Calculated properties

[LDA] Na2BiSbO4 in C2, #5: atomic volume = 14.5 Å3/atom